Formula; Symmetry; Functional; Remark; Formation energy [eV per atom]
ScAlO3; Cm; r2SCAN+D3(BJ); doubtful: it includes the strain energy of another functional's geometry; -3.48
Hf2Ti2VN5; I4mm; PW91; doubtful: it includes the strain energy of another functional's geometry; -1.59
Hf3ZrN2; Amm2; SevenNet-l3i5 (machine-learned potential); -; -1.27
VNiSi; F-43m; rev-vdW-DF2; doubtful: it includes the strain energy of another functional's geometry; -0.31